Computed values

Within PBEsol, tetragonal Sr₂MnTe₂F₂ (P4̄m2, no. 115) is found to have a maximum site-projected spin moment of 3.998 Bohr magnetons.
Within r2SCAN+D3(BJ), Te on the Se site (Te(Se)) in orthorhombic BiSeO₃Cl (P2₁2₁2₁, no. 19) (1 of 4 replaced) (remark: doubtful: it includes the strain energy of another functional's geometry) is found to have a substitution energy of -0.72 eV.
the orthorhombic K₂CdO₂ (010) surface (Pbcn, no. 60) (slab thickness = 9.2 Å) was studied in r²SCAN, where its CBM depth below vacuum equals 1.86 eV.
Within PBEsol, a neutral Ga-site vacancy (V(Ga)) (site 3 of 5) in monoclinic InGa₅P₄As₂ (Cm, no. 8) (36-site supercell, all Δμ = 0 relative to the elemental phases) (remark: doubtful) is found to have a defect formation energy of 3.54 eV.
A neutral S-site vacancy (V(S)) (site 4 of 5) in monoclinic TiMo₃S₅Se₃ (Cm, no. 8) (24-site supercell, all Δμ = 0 relative to the elemental phases) was studied in r2SCAN+D3(BJ)-ATM, where its defect formation energy equals 3.52 eV.
rhombohedral zinc hexafluorostannate (R3̄, no. 148) was studied in HSE06, where its computed energy gap equals 6.25 eV.
the tetragonal Ba₄Sr₄Ca₅ (100) surface (I4/m, no. 87) (slab thickness = 22.2 Å) was studied in PET-OMAD-S (machine-learned potential), where its γ_surf equals 0.31 J m-2.
the tetragonal LaYBi (100) surface (P4/nmm, no. 129) (slab thickness = 11.5 Å) was studied in HISS, where its DOS near EF (about ±0.2 eV) equals 0.815 states/eV per atom.
Within r2SCAN+D3(BJ), Ga on the B site (Ga(B)) (site 2 of 2) in hexagonal AlB₂P₃ (P6₃mc, no. 186) (1 of 16 replaced) is found to have a substitution energy of 0.30 eV.
tetragonal BaAg₂BiAs (P4/nmm, no. 129) was studied in HSE06, where its DOS near EF (about ±0.4 eV) equals 0.211 states/eV per atom.
the trigonal Ga₂Al₂NP₃ (112̄0) surface (P3m1, no. 156) (slab thickness = 5.5 Å) was studied in HSE06 (remark: doubtful: it includes the strain energy of another functional's geometry), where its γ_surf equals 0.66 J m-2.
Within AM05, tetragonal La₂CoZnBi (P4/mmm, no. 123) is found to have a DOS near EF (about ±0.4 eV) of 0.461 states/eV per atom.
Ga on the Si site (Ga(Si)) (5-fold site) in orthorhombic La₂ScPd₄Si₃ (C222, no. 21) (1 of 9 replaced) was studied in PBEsol, where its substitution energy equals 0.38 eV.
Within MACE-MPA-0+D3(BJ) (machine-learned potential), a neutral Zn self-interstitial (Znᵢ) in monoclinic Rb₂Zn₃O₄ (C2/c, no. 15) (36-site supercell, all Δμ = 0 relative to the elemental phases) is found to have a defect formation energy of 2.97 eV.
Within HSE06, the orthorhombic RbAgH₂Br₄ (010) surface (I222, no. 23) (slab thickness = 4.0 Å) is found to have a film thickness measured between the outermost atomic centers of 2.136 angstrom and a closest atom–atom distance of 1.705 angstrom.
tetragonal LaNiGe (P4/nmm, no. 129) was studied in PBEsol, where its formation energy from the elements equals -0.72 eV atom⁻¹.
Within PBEsol, a neutral Ca vacancy (site 1 of 2) in Ba5Sr4Ca4 (P-1) (26-atom cell) is found to have a DOS near EF (about ±0.4 eV) of 1.461 states/eV per atom.
orthorhombic CaNi₂Pd₂Ga₆ (Amm2, no. 38) was studied in r2SCAN+rVV10, where its DOS near EF (about ±0.4 eV) equals 0.358 states/eV per atom.
hexagonal Y₃Rh₂Au₃ (P6̄2m, no. 189) was studied in r²SCAN, where its DOS near EF (about ±0.4 eV) equals 0.453 states/eV per atom.
the orthorhombic SnSeTe (001) surface (Pnma, no. 62) (slab thickness = 8.8 Å) was studied in PBEsol, where its workfunction equals 4.78 eV.
orthorhombic VAlFe₂ (F222, no. 22) was studied in r²SCAN (remark: doubtful), where its DOS near EF (about ±0.4 eV) equals 0.626 states/eV per atom, its spin polarisation in the vicinity of the Fermi level equals -39.96 %, its maximum site-projected spin moment equals 2.173 Bohr magnetons and its mixing energy relative to VAl₃ and VFe₃ in the I4/mmm structure equals 22.33 meV atom⁻¹.
Within r²SCAN, a neutral Hf-site vacancy (V(Hf)) in triclinic Mg₂HfGa₅ (P1̄, no. 2) (32-site supercell, all Δμ = 0 relative to the elemental phases) (remark: doubtful) is found to have a defect formation energy of 1.76 eV.
The (001) surface of RhSb2 (P21/c) (12.0 Å film) was studied in HSE06 (remark: doubtful: it includes the strain energy of another functional's geometry), where its γ_surf equals 1.00 J m-2.
cubic Ti₂OsRu₃Si₂ (Pn3̄m, no. 224) was studied in HSE06, where its computed energy gap equals 0.78 eV.